Computed values

When Au substituting for Ni in RuPt2NiAl4 (I4/mmm) (1 in 4) is calculated with SOGGA, the DOS within ~0.4 eV of E_F is 0.332 states/eV per atom. We ran r²SCAN-L on neutral Vac_O in Ra2VNbO6 (Fm-3m) (supercell of 30 atoms) (remark: not the ground state) and found that its DOS within ~0.4 eV of E_F is 0.243 states/eV per atom, its electron spin polarization in an energy window around E_F is 88.26 %, its cell spin magnetic moment is 8 μB and its largest atomic spin magnetic moment is 2.082 μB.